First-principles data

Q: What does r2SCAN+rVV10 give for the reaction O-H* + O-Ti(C5Me5)(OMe)2* → (O)2Ti(C5Me5)(OMe)* + MeOH (later ligand exchange; following O-H* + Ti(C5Me5)(OMe)3 → O-Ti(C5Me5)(OMe)2* + MeOH; the grafted Ti is bonded to one O of the surface) on hydroxylated anatase TiO2(001), with 4.7 terminal OH per nm² (1.28 nm² cell)?
A: The d(H–O) at the TS (bond formed) is 1.03 Å, the d(Ti–O) at the TS (bond formed) is 2.42 Å, the TS bond length of the O–H bond that is cleaved is 1.47 Å, the TS bond length of the Ti–O bond that is cleaved is 2.05 Å and the lower bound on the TS imaginary frequency is 40 cm⁻¹.

Q: What does r2SCAN+rVV10 give for the reaction O-H* + Ta(OEt)5 → O-Ta(OEt)4* + EtOH (first ligand exchange) on α-cristobalite SiO2(101) with 4.9 single silanols per nm² (1.63 nm² cell)?
A: The TS bond length of the new H-O bond is 1.24 Å, the TS bond length of the new Ta-O bond is 2.26 Å, the TS bond length of the scissile O-H bond is 1.15 Å and the TS bond length of the scissile Ta-O bond is 2.10 Å.